- hydroxylated (101) surface of α-cristobalite SiO2, 4.9 OH nm⁻², all single silanols, reaction O-HfI3* + H2S → O-HfI2(SH)* + HI (co-reactant's ligand exchange; following O-H* + HfI4 → O-HfI3* + HI; the grafted Hf is bonded to one O and one OH of the surface), 1.63 nm² surface cell: transition-state theory on HSE06-D3(BJ)//r²SCAN+rVV10 (remark: r2SCAN+rVV10 missed its lab check on barriers; the products lie above the transition state) log10 of the rate constant of crossing the barrier in s⁻¹ (from the adsorbed state, 300 °C) 3.2, log10 of the rate constant of crossing the barrier in s⁻¹ (from the adsorbed state, 400 °C) 4.4
- clean (110)-oriented AlAs surface, reaction Si (adatom) + Al (top layer) → Si (top layer) + Al (adatom) (an adatom's exchange into the top layer), 1.36 nm² surface cell: transition-state theory on HSE06-D3(BJ)//r²SCAN+rVV10 (remark: not checked against measurements; a structure isn't fully relaxed) log10 of the rate constant of crossing the barrier in s⁻¹ (400 °C) 2.5, log10 of the rate constant of crossing the barrier in s⁻¹ (550 °C) 4.4, log10 of the rate constant of crossing the barrier in s⁻¹ (700 °C) 5.8
- Si(110):H (1 H per top Si), etch step (*Si)(*SiH)2Si(OH) + H2O(g) + H2O(g) → (*Si)(*SiH)Si(OH)2 + *SiH2 + H2O(g) (H2O breaking the Si-Si chain bond, with a second H2O as the proton's relay), 1.25 nm² surface cell: transition-state theory on HSE06-D3(BJ)//r²SCAN+rVV10 with a ωB97M-V cluster correction (remark: r2SCAN+rVV10 missed its lab check on barriers; a lower path may exist) log10 of the rate constant of crossing the barrier in s⁻¹ (from the adsorbed state, 25 °C) -29.2, log10 of the rate constant of crossing the barrier in s⁻¹ (from the adsorbed state, 250 °C) -12.0, log10 of the rate constant of crossing the barrier in s⁻¹ (from the adsorbed state, 600 °C) -2.9
- Si(001)-(2×1):H, reaction Si3H8(g) + H* → SiH3* + Si2H6(g) (exchange with a surface group; the molecule's Si atom gives one of its own H atoms to the leaving group, and takes the surface's) at a surface Ge atom next to Si, 2.36 nm² surface cell: transition-state theory on HSE06-D3(BJ)//r²SCAN+rVV10 (remark: not checked against measurements) log10 of the rate constant of crossing the barrier in s⁻¹ (from the adsorbed state, 800 °C) 4.6, log10 of the rate constant of crossing the barrier in s⁻¹ (from the adsorbed state, 1000 °C) 5.9
- (10-10)-oriented GaN with an otherwise clean surface and −3.0% in-plane biaxial strain, reaction H* + H* → H2(g) (recombinative desorption) at two bonded surface atoms (Ga-H and N-H), 1.24 nm² surface cell: transition-state theory on HSE06-D3(BJ)//r²SCAN+rVV10 (remark: r2SCAN+rVV10 missed its lab check on barriers) log10 of the rate constant of crossing the barrier in s⁻¹ (700 °C) 0.4, log10 of the rate constant of crossing the barrier in s⁻¹ (900 °C) 2.7, log10 of the rate constant of crossing the barrier in s⁻¹ (1100 °C) 4.3
- hydroxylated monoclinic HfO2(001), with 7.6 bridging OH per nm², reaction O-H* + AlMe2(OiPr) → O-AlMe(OiPr)* + CH4 (first ligand exchange), 1.06 nm² supercell: transition-state theory on RPBE//r²SCAN+rVV10 (remark: r2SCAN+rVV10 missed its lab check on barriers) log10 of the rate constant of crossing the barrier in s⁻¹ (from the adsorbed state, 100 °C) 6.3, log10 of the rate constant of crossing the barrier in s⁻¹ (from the adsorbed state, 200 °C) 7.8, log10 of the rate constant of crossing the barrier in s⁻¹ (from the adsorbed state, 300 °C) 8.8, log10 of the rate constant of crossing the barrier in s⁻¹ (from the adsorbed state, 400 °C) 9.5
- Si(001)-2x1:H containing one C atom in the subsurface position right below the reaction site, reaction H* + H* → H2(g) (recombinative desorption) at neighbouring atoms of two dimers in one row (Si-H and Si-H), 2.36 nm² surface cell: transition-state theory on r²SCAN+rVV10 (remark: this method missed its lab check on barriers) log10 of the rate constant of crossing the barrier in s⁻¹ (400 °C) -6.0, log10 of the rate constant of crossing the barrier in s⁻¹ (600 °C) -1.5, log10 of the rate constant of crossing the barrier in s⁻¹ (800 °C) 1.3, log10 of the rate constant of crossing the barrier in s⁻¹ (1000 °C) 3.3
- hydroxyl-terminated α-Al2O3(0001), 15.3 bridging OH per nm², reaction O-H* + HfI4 → O-HfI3* + HI (first ligand exchange), 1.37 nm² surface cell: transition-state theory on RPBE//r²SCAN+rVV10 (remark: r2SCAN+rVV10 missed its lab check on barriers; a lower path may exist; a more strongly bound state lies off this path) log10 of the rate constant of crossing the barrier in s⁻¹ (from the adsorbed state, 100 °C) 2.0
- hydroxylated β-Ga2O3(010) surface (5.8 terminal OH nm⁻², 5.8 bridging OH nm⁻²), reaction O-ZnEt* + H2O → O-Zn(OH)* + C2H6 (co-reactant's ligand exchange; following O-H* + ZnEt2 → O-ZnEt* + C2H6; the grafted Zn is bonded to one O and two OH of the surface), 1.37 nm² surface cell: transition-state theory on ωB97M-V//r²SCAN+rVV10 (remark: r2SCAN+rVV10 missed its lab check on barriers; the barrier may be largely the molecule's release from another site) log10 of the rate constant of crossing the barrier in s⁻¹ (from the adsorbed state, 300 °C) 8.1, log10 of the rate constant of crossing the barrier in s⁻¹ (from the adsorbed state, 400 °C) 8.8
- Ir(111) with 5.9×10¹⁴ Cl/cm² on its terrace, etch step *IrCl3 + *Cl → IrCl4(g) (the Ir is an adatom, and takes Cl from the terrace), 1.02 nm² surface cell: transition-state theory on r²SCAN+rVV10 (remark: not checked against measurements; the products lie above the transition state) log10 of the rate constant of crossing the barrier in s⁻¹ (25 °C) 4.3, log10 of the rate constant of crossing the barrier in s⁻¹ (250 °C) 7.9, log10 of the rate constant of crossing the barrier in s⁻¹ (600 °C) 9.8
- clean Si(001)-2×1 having a lone arsenic atom in the subsurface position just under the site, reaction AsH3(g) → AsH2* + H* (dissociative adsorption) at the two atoms of one dimer (bare Si and bare Si), 2.36 nm² surface cell: transition-state theory on rev-vdW-DF2//r²SCAN+rVV10 (remark: r2SCAN+rVV10 missed its lab check on barriers) log10 of the rate constant of crossing the barrier in s⁻¹ (from the adsorbed state, 800 °C) 10.1, log10 of the rate constant of crossing the barrier in s⁻¹ (from the adsorbed state, 1000 °C) 10.5
- Nb(110) with 3.3 Cl per nm² on its terrace, etch step *NbCl + *Cl → NbCl2(g) (the Nb is an adatom, and takes Cl from the terrace), 1.23 nm² cell: transition-state theory on r²SCAN+rVV10 (remark: not checked against measurements; the products lie above the transition state; the saddle may be that of another motion) log10 of the rate constant of crossing the barrier in s⁻¹ (25 °C) 4.8, log10 of the rate constant of crossing the barrier in s⁻¹ (250 °C) 8.3, log10 of the rate constant of crossing the barrier in s⁻¹ (600 °C) 10.2
- mixed-dimer (2×4) reconstruction of otherwise bare InP(001), reaction C2H5* + H* → C2H6(g) (recombinative desorption) at the two atoms of one dimer (In-C2H5 and P-H), 2.77 nm² surface cell: transition-state theory on ωB97M-V//r²SCAN+rVV10 (remark: r2SCAN+rVV10 missed its lab check on barriers; a higher saddle may lie on the way; the surface rearranged as it relaxed) log10 of the rate constant of crossing the barrier in s⁻¹ (400 °C) -0.1, log10 of the rate constant of crossing the barrier in s⁻¹ (550 °C) 2.2, log10 of the rate constant of crossing the barrier in s⁻¹ (700 °C) 3.8